crystal; symmetry; system; theory; remark; result
AlGa3SeTe5; Cm, no. 8; -; hybrid DFT (HSE06); -; "theoretical widest gap in the density of states around EF 1.260 eV; theoretical HOMO-LUMO gap 1.260 eV"
Zr2HfB6; P-31m, no. 162; neutral boron monovacancy (VB), cell size N_atoms = 27; HISS; -; D(E) averaged from about 0.4 eV below to about 0.4 eV above EF 0.147 states/eV per atom
AlTiLaGe2; I-4m2, no. 119; tungsten atom occupying a titanium lattice site (WTi), substituted fraction x = 1/5; DFT-LDA; -; D(E) averaged from about 0.4 eV below to about 0.4 eV above EF 0.782 states/eV per atom
AlPdSrBa; R3m, no. 160; -; PET-OMat-S (machine-learned potential); without LO-TO splitting; highest phonon wavenumber at q = 0 (without LO–TO splitting) 250 cm^-1
delta-Al3Ni2; P-3m1; -; PBEsol+SOC; -; D(E) averaged from about 0.4 eV below to about 0.4 eV above EF 0.298 states/eV per atom
SnRh3Sr2; R-3m, no. 166; calcium atom occupying a strontium lattice site (CaSr), substituted fraction x = 1/8; r2SCAN+SOC; -; D(E) averaged from about 0.4 eV below to about 0.4 eV above EF 0.595 states/eV per atom
NiPdPtMo; P4mm, no. 99; (110) facet, film thickness 7.7 Å; DFT (PBEsol); -; surface energy σ 2.54 J/m2
BiSbSeTe2; -; free-standing 2D crystal; hybrid DFT (HSE06); doubtful; ionization energy 5.50 eV
Nb13Ti3; Amm2, no. 38; -; DFT (PBEsol); -; D(E) averaged from about 0.4 eV below to about 0.4 eV above EF 1.490 states/eV per atom
CaNiCu4; P-6m2; neutral Ca interstitial, 36-atom cell; DFT (PBEsol); -; D(E) averaged from about 0.4 eV below to about 0.4 eV above EF 0.408 states/eV per atom
InIr4Y5; P4/mmm, no. 123; (110) facet, film thickness 9.4 Å; DFT (r2SCAN); -; surface energy σ 1.28 J/m2
La2Ca3; R-3m, no. 166; (11-20) facet, film thickness 7.5 Å; DFT (PBEsol); -; surface energy σ 0.71 J/m2